The band of the O-H stretch of OH bonded to two In (one mode per cell) at the reacting site before the step O-H* + HfCl4 → O-HfCl3* + HCl on hydroxylated bixbyite In2O3(111), with 3.4 bridging OH per nm² (1.8 nm² cell) was studied in r²SCAN+rVV10 (remark: such values missed their lab check in r2SCAN+rVV10), where its harmonic vibrational wavenumber ν̃ equals 3801 cm-1, its anharmonic frequency (Morse estimate) equals 3614 cm-1 and its harmonic wavenumber ν̃ of the deuterated analogue (D instead of H) equals 2768 cm-1.

Within ωB97M-V//r²SCAN+rVV10, the reaction Ge-O-H* + Hf(NMe2)4 → Ge-O-Hf(NMe2)3* + HNMe2 (next cycle's ligand exchange; following O-H* + GeCl4 → O-GeCl3* + HCl and then O-GeCl3* + H2O → O-GeCl2(OH)* + HCl and then O-GeCl2(OH)* + H2O → O-GeCl(OH)2* + HCl and then O-GeCl(OH)2* + H2O → O-Ge(OH)3* + HCl; the grafted Ge is bonded to one O of the surface) on α-cristobalite SiO2(101) with 4.9 single Si-OH groups per nm² (1.63 nm² surface cell) (remark: r2SCAN+rVV10 missed its lab check on barriers; a barrierless path may exist; a lower path may exist) is found to have an energy barrier measured from the adsorbed state of 0.30 eV, an ETS − E(separated reactants) of -1.11 eV and an energy barrier of the reverse surface reaction, from adsorbed products of 0.14 eV.

An O atom (bonded to 3 In at 2.06 to 2.25 Å) in amorphous indium gallium zinc oxide with an atomic ratio of In:Ga:Zn = 4:2:3 (quenched sample no. 6, free of defects) was studied in HSE06 on r²SCAN geometries (remark: such values missed their lab check; a learned potential made the glass), where its C_Q (e²qQ/h) of ¹⁷O equals -4.69 MHz.

Within HSE06, Sn on Ti's site in anatase TiO2 in I41/amd (in its lowest form at each charge) (remark: not checked against measurements) is found to have a (0/1+) CTL above the VBM of 0.60 eV, a pressure coefficient of the energy separation from the VBM up to the (+1/0) level of -8 meV/GPa and a d(EC − ET)/dp, +1/0 level of 7 meV/GPa.

Within r²SCAN, an In atom (bonded to 5 O; to 6 O without the defect; 3.04 Å from the defect) at an O vacancy (charge +2; the missing O was bonded to 2 In, 1 Ga and 1 Zn; nearest metals Ga at 2.2 Å, Zn at 2.4 Å, In at 2.4 Å, In at 3.0 Å and Zn at 3.4 Å) in am-InGaZnO4 (remark: not checked against measurements; a learned potential made the glass; without the cell's charged background, about 0.2 eV higher per unit of positive charge; with the core hole its sign may differ) is found to have an initial-state In 1s core-level binding energy shift relative to the In average in the defect-free film of 0.13 eV and a defect-induced initial-state shift in the In 1s binding energy of the same atom of 0.21 eV.

Within r²SCAN+rVV10 with spin–orbit coupling, F atom adsorbed on the surface of a freestanding 1T-PtS2 monolayer (remark: such values missed their lab check) is found to have a (0/1+) CTL above the VBM of 0.80 eV, a donor ionization energy (0/1+) of 1.21 eV, a (+1/0) transition level referenced to vacuum of -5.80 eV, an acceptor ionization energy (1-/0) of 1.44 eV, a (1-/0) CTL below the CBM of 0.57 eV and a (0/-1) transition level referenced to vacuum of -5.16 eV.

Within HSE06, a C interstitial in Ge-I (remark: an unsure finite-size correction; a lower state may be missing; a charge may not be stable; unreliable, as a larger cell changes the relaxation energy greatly; this method missed its lab check on levels) is found to have an avg. phonon energy (e⁻ capture at q = +1) of 31 meV.

An N atom (bonded to 2 C and Sn, and to Si of the surface) of intact adsorbed Sn(NMe2)4 on a-Si3N4 with 4.3 NH2/nm² and 4.3 NH/nm² (adsorbate coverage of 0.86 per nm²) was studied in r²SCAN on r²SCAN+rVV10 geometries (remark: one small patch, and a learned potential made the glass; the surface is metastable, as it has a lower form; partly dissociated, with a bond stretched by over 18%; a bond of the surface opens), where its ground-state Bader charge of N equals -1.49 e, its final-state partial charge on N from Bader analysis, including the charge of the core hole equals -1.32 e and its Bader electrons gained by the adsorbate upon core-hole creation (overestimates the charge transfer) equals 0.19.

The reaction C2H4(g) → C2H4* (addition to dangling bonds; one C atom bonds to the bare site) at a bare C atom on otherwise H-terminated 4H-SiC(000-1) (C-H at a neighbouring site, 0.98 nm² periodic surface cell) was studied in transition-state theory on ωB97M-V//r²SCAN+rVV10 with a CCSD(T) cluster correction (remark: r2SCAN+rVV10 missed its lab check on barriers), where its log10 of the reaction rate per free site in s⁻¹ from the gas at 1 Torr and 1100 °C equals 2.7, its log10 of the reaction rate per free site in s⁻¹ from the gas at 1 Torr and 1350 °C equals 2.8 and its log10 of the reaction rate per free site in s⁻¹ from the gas at 1 Torr and 1600 °C equals 3.0.

gaseous Sr(OH) (name: hydroxostrontium) was studied in CCSD(T)//ωB97X-D3(BJ) (remark: not checked against measurements), where its IP_vert equals 5.17 eV, its IP_ad equals 5.11 eV, its vertical electron affinity (VEA) equals 0.83 eV, its adiabatic electron affinity EA_ad equals 0.86 eV and its anion vertical detachment energy equals 0.88 eV.

gaseous CrOF (name: fluorooxochromium) was studied in B2GP-PLYP-D3(BJ)//ωB97X-D3(BJ) (remark: not checked against measurements; spin-contaminated), where its IP_vert equals 10.02 eV, its IP_ad equals 9.52 eV, its vertical electron affinity (VEA) equals 1.55 eV, its adiabatic electron affinity EA_ad equals 1.82 eV and its anion vertical detachment energy equals 1.90 eV.

Within r²SCAN-D4//ωB97X-D3(BJ), the gas-phase dissociative electron attachment e⁻ + BMe(NH2) → BMe + NH2⁻ (remark: not checked against measurements) is found to have a 0 K thermochemical threshold energy of 4.31 eV.

Within LDA, Si-doped t-HfO2 (P42/nmc, 9.38% Si on cation sites) (zero stress, one Hf29Si3O64 special quasirandom structure (SQS)) (remark: not checked against measurements; the tetragonal cell is distorted, and is tetragonal only on average) is found to have an average high-frequency dielectric constant ε∞ of 5.01.

Within a collision-limit estimate on ωB97M-V//PBE0-D3(BJ), the gas-phase reaction TiEt(NMe2)3 → Ti(NMe2)3 + Et (remark: not checked against measurements) is found to have a log10 of an upper bound on the high-pressure rate constant in s⁻¹ at 200 °C of -7.1, a log10 of an upper bound on the high-pressure rate constant in s⁻¹ at 300 °C of -2.5 and a log10 of an upper bound on the high-pressure rate constant in s⁻¹ at 400 °C of 0.7.

gaseous SbF2Br (name: bromodifluoroantimony) was studied in B2GP-PLYP-D3(BJ)//ωB97X-D3(BJ) (remark: not checked against measurements), where its IP_vert equals 11.03 eV, its IP_ad equals 10.60 eV, its vertical electron affinity (VEA) equals 0.24 eV, its adiabatic electron affinity EA_ad equals 1.53 eV and its anion vertical detachment energy equals 3.27 eV.

Within HSE06 (partly with r²SCAN force constants) + T-matrix, Ga replacing In in wurtzite InN (uncharged) (remark: not checked against measurements) is found to have a resonance frequency for phonon scattering of 5.0 THz.